First-principles data

tetragonal CrPt$_{6}$Au (No. 123), neutral Cr vacancy, 32 atoms per supercell / r2SCAN meta-GGA / average outward breathing displacement of the defect's nearest neighbours: -0.031 Å / maximum host-atom displacement Δr$_{max}$: 0.056 Å
Ga2SiSe (I-42d) / HSE06 hybrid DFT / formation enthalpy: -0.3 eV/atom
orthorhombic La$_{2}$Pd$_{4}$GaAs$_{3}$ (No. 21), Au at the Pd position (site 3 of 3), site fraction 1/12 / GGA-PBEsol / substitution energy E$_{sub}$: 0.7 eV
Rh4CoNi5 (C2/m) / PET-OMat-S (machine-learned potential) / atomic volume: 12 Å³/atom